First-principles data

Within r2SCAN+rVV10, Ag3BaSb2 (C2/m, no. 12) is found to have a small-sphere absorption in water over the 400–700 nm range of 12 μm²/μm³ and a small-sphere absorption in water over the 700–1350 nm range of 4.7 μm²/μm³. Within r2SCAN, AgAu3Mg4Sr2 (P-4m2, no. 115) is found to have a density of states at the Fermi level with spin-orbit coupling of 0.46 per eV per atom.